Simulation summary

monoclinic (P21/c) ZrO2 with Gd on 12.5% of the cation sites and compensating vacancies on 3.12% of the O sites, stress-free, one quasi-random Zr28Gd4O62 cell | DFT (PBEsol) (remark: not checked against measurements) | orientationally averaged ε_∞: 5.14
tetragonal P42/nmc HfO2 with Lu substituting 18.8% of the cation sites and charge-compensating vacancies on 4.69% of the O sites, relaxed lattice parameters and positions (zero stress), one Hf26Lu6O61 SQS, no configurational averaging | HSE06 hybrid DFT (remark: not checked against measurements; the tetragonal cell is distorted, and is tetragonal only on average; nearer to cubic than to tetragonal) | orientationally averaged ε_∞: 4.30
monoclinic (P21/c) ZrO2 with La on 6.25% of the cation sites and Ta on 6.25% of the cation sites, stress-free, one quasi-random Zr28La2Ta2O64 cell | HSE06 hybrid DFT (remark: not checked against measurements) | orientationally averaged ε_∞: 4.52
monoclinic HfO2, space group P21/c, with Ti substituted on 37.5% of the cation sublattice, relaxed lattice parameters and positions (zero stress), one Hf20Ti12O64 SQS, no configurational averaging | HSE06 hybrid DFT (remark: not checked against measurements) | orientationally averaged ε_∞: 4.80
monoclinic (P21/c) Hf0.5Zr0.5O2 with N on 3.12% of the anion sites and compensating vacancies on 1.56% of the O sites, stress-free, one quasi-random Hf16Zr16O61N2 cell | DFT-LDA (remark: not checked against measurements) | orientationally averaged ε_∞: 5.22
monoclinic HfO2, space group P21/c, with Si substituted on 12.5% of the cation sublattice, relaxed lattice parameters and positions (zero stress), one Hf28Si4O64 SQS, no configurational averaging | r2SCAN+rVV10 (remark: not checked against measurements; the monoclinic phase is strongly distorted) | orientationally averaged ε_∞: 4.42
polar Pca2₁ HfO2 with cation-site La and anion-site F fractions of 3.12% and 1.56% respectively, relaxed lattice parameters and positions (zero stress), one Hf31LaO63F SQS, no configurational averaging | r2SCAN meta-GGA (remark: not checked against measurements) | orientationally averaged ε_∞: 4.67
HfO2:(Sc,Nb) in the polar Pca2₁ phase, on 6.25% and 6.25% of cation sites respectively, relaxed lattice parameters and positions (zero stress), one Hf28Sc2Nb2O64 SQS, no configurational averaging | DFT-LDA (remark: not checked against measurements) | orientationally averaged ε_∞: 5.30
Hf0.5Zr0.5O2:La,F (P21/c monoclinic) with 3.12% cation-site La and 1.56% anion-site F, relaxed lattice parameters and positions (zero stress), one Zr16Hf15LaO63F SQS, no configurational averaging | r2SCAN+rVV10 (remark: not checked against measurements) | orientationally averaged ε_∞: 4.71
Lu-substituted m-phase HfO2 (P21/c) with a Lu cation fraction of 12.5% and a compensating O-vacancy fraction of 3.12%, relaxed lattice parameters and positions (zero stress), one Hf28Lu4O62 SQS, no configurational averaging | DFT (PBEsol) (remark: not checked against measurements) | orientationally averaged ε_∞: 4.80
polar orthorhombic (Pca21) ZrO2 with Sc on 6.25% of the cation sites and V on 6.25% of the cation sites, stress-free, one quasi-random Zr28Sc2V2O64 cell | DFT (PBEsol) (remark: not checked against measurements) | orientationally averaged ε_∞: 5.71
tetragonal P42/nmc Hf0.5Zr0.5O2 with Co substituting 6.25% of the cation sites and charge-compensating vacancies on 3.12% of the O sites, relaxed lattice parameters and positions (zero stress), one Hf15Zr15Co2O62 SQS, no configurational averaging | r2SCAN meta-GGA (remark: not checked against measurements; the tetragonal cell is distorted, and is tetragonal only on average) | orientationally averaged ε_∞: 4.87
Dy-substituted m-phase ZrO2 (P21/c) with a Dy cation fraction of 6.25% and a compensating O-vacancy fraction of 1.56%, relaxed lattice parameters and positions (zero stress), one Zr30Dy2O63 SQS, no configurational averaging | HSE06 hybrid DFT (remark: not checked against measurements) | orientationally averaged ε_∞: 4.44
ZrO2:Ta,N (P21/c monoclinic) with 3.12% cation-site Ta and 1.56% anion-site N, relaxed lattice parameters and positions (zero stress), one Zr31TaO63N SQS, no configurational averaging | r2SCAN+rVV10 (remark: not checked against measurements) | orientationally averaged ε_∞: 4.97
polar Pca2₁ Hf0.5Zr0.5O2 with cation-site Gd and anion-site F fractions of 3.12% and 1.56% respectively, relaxed lattice parameters and positions (zero stress), one Zr16Hf15GdO63F SQS, no configurational averaging | DFT-LDA (remark: not checked against measurements) | orientationally averaged ε_∞: 5.28
P21/c-phase Hf0.5Zr0.5O2 with 3.12% of cation sites Gd, 3.12% of cation sites Sc and 1.56% of O sites vacant to compensate charge, relaxed lattice parameters and positions (zero stress), one Hf15Zr15GdScO63 SQS, no configurational averaging | r2SCAN meta-GGA (remark: not checked against measurements) | orientationally averaged ε_∞: 4.65
tetragonal P42/nmc phase of ZrO2 with Al (6.25% of cation sites) and Y (6.25% of cation sites), charge-balanced by vacancies on 3.12% of the O sublattice, relaxed lattice parameters and positions (zero stress), one Zr28Al2Y2O62 SQS, no configurational averaging | DFT (PBEsol) (remark: not checked against measurements) | orientationally averaged ε_∞: 5.36
Sc/P co-doped tetragonal HfO2 (P42/nmc) with 9.38% Sc and 9.38% P on the cation sites, relaxed lattice parameters and positions (zero stress), one Hf26Sc3P3O64 SQS, no configurational averaging | DFT (PBEsol) (remark: not checked against measurements; the tetragonal cell is distorted, and is tetragonal only on average; the cell is held, and may deform if free) | orientationally averaged ε_∞: 4.91
tetragonal (P42/nmc) HfO2 with La on 6.25% of the cation sites and compensating vacancies on 1.56% of the O sites, clamped to the polar phase's (111) plane at -2% biaxial strain, in its own lowest orientation, one quasi-random Hf30La2O63 cell | DFT (PBEsol) (remark: not checked against measurements; the tetragonal cell is distorted, and is tetragonal only on average) | orientationally averaged ε_∞: 5.14
tetragonal (P42/nmc) Hf0.5Zr0.5O2 with Sc on 6.25% of the cation sites and compensating vacancies on 1.56% of the O sites, clamped to the polar phase's (001) plane at -3% biaxial strain, in its own lowest orientation, one quasi-random Hf15Zr15Sc2O63 cell | DFT (PBEsol) (remark: not checked against measurements) | orientationally averaged ε_∞: 5.36
Sn-doped polar orthorhombic HfO2 (Pca2₁) with Sn on 18.8% of cation sites, relaxed lattice parameters and positions (zero stress), one Hf26Sn6O64 SQS, no configurational averaging | DFT-LDA (remark: not checked against measurements) | orientationally averaged ε_∞: 5.15
monoclinic (P21/c) ZrO2 with Mo on 12.5% of the cation sites and compensating vacancies on 6.25% of the cation sites, stress-free, one quasi-random Zr26Mo4O64 cell | HSE06 hybrid DFT (remark: not checked against measurements) | orientationally averaged ε_∞: 4.56
La-substituted polar orthorhombic Hf0.75Zr0.25O2 with La on 6.25% of cation sites and 1.56% of the O sites vacant to compensate it, relaxed lattice parameters and positions (zero stress), one Hf23Zr7La2O63 SQS, no configurational averaging | r2SCAN+rVV10 (remark: not checked against measurements) | orientationally averaged ε_∞: 4.78
Sc/Nb co-doped tetragonal Hf0.5Zr0.5O2 (P42/nmc) with 12.5% Sc and 12.5% Nb on the cation sites, relaxed lattice parameters and positions (zero stress), one Hf12Zr12Sc4Nb4O64 SQS, no configurational averaging | r2SCAN+rVV10 (remark: not checked against measurements) | orientationally averaged ε_∞: 5.05
polar orthorhombic (Pca21) Hf0.5Zr0.5O2 with La on 6.25% of the cation sites, Si on 3.12% of the cation sites and compensating vacancies on 1.56% of the O sites, stress-free, one quasi-random Zr15Hf14La2SiO63 cell | HSE06 hybrid DFT (remark: not checked against measurements) | orientationally averaged ε_∞: 4.44
P21/c-phase ZrO2 with 12.5% of cation sites Y, 6.25% of cation sites Ge and 3.12% of O sites vacant to compensate charge, relaxed lattice parameters and positions (zero stress), one Zr26Y4Ge2O62 SQS, no configurational averaging | DFT-LDA (remark: not checked against measurements) | orientationally averaged ε_∞: 5.03
Ga/Ta co-doped tetragonal ZrO2 (P42/nmc) with 6.25% Ga and 6.25% Ta on the cation sites, relaxed lattice parameters and positions (zero stress), one Zr28Ga2Ta2O64 SQS, no configurational averaging | DFT-LDA (remark: not checked against measurements; the cell is held, and may deform if free) | orientationally averaged ε_∞: 5.55
polar orthorhombic (space group No. 29) ZrO2 co-substituted with Y (6.25% of cation sites) and Sc (6.25% of cation sites) plus compensating O-site vacancies (3.12% of O sites), relaxed lattice parameters and positions (zero stress), one Zr28Y2Sc2O62 SQS, no configurational averaging | r2SCAN+rVV10 (remark: not checked against measurements; a more distorted form of the stress-free polar phase is lower) | orientationally averaged ε_∞: 4.90
tetragonal P42/nmc phase of HfO2 with Y (6.25% of cation sites) and Gd (6.25% of cation sites), charge-balanced by vacancies on 3.12% of the O sublattice, relaxed lattice parameters and positions (zero stress), one Hf28Y2Gd2O62 SQS, no configurational averaging | DFT-LDA (remark: not checked against measurements; the tetragonal cell is distorted, and is tetragonal only on average) | orientationally averaged ε_∞: 5.06
monoclinic (P21/c) HfO2 with Ge on 25% of the cation sites, stress-free, one quasi-random Hf24Ge8O64 cell | DFT-LDA (remark: not checked against measurements; the monoclinic phase is strongly distorted) | orientationally averaged ε_∞: 4.93
polar orthorhombic (Pca21) Hf0.5Zr0.5O2 with Ca on 6.25% of the cation sites and compensating vacancies on 3.12% of the O sites, stress-free, one quasi-random Hf15Zr15Ca2O62 cell | HSE06 hybrid DFT (remark: not checked against measurements) | orientationally averaged ε_∞: 4.42
tetragonal (P42/nmc) Hf0.5Zr0.5O2 with In on 12.5% of the cation sites and Nb on 12.5% of the cation sites, stress-free, one quasi-random Hf12Zr12In4Nb4O64 cell | HSE06 hybrid DFT (remark: not checked against measurements; the tetragonal cell is distorted, and is tetragonal only on average; the cell is held, and may deform if free) | orientationally averaged ε_∞: 4.62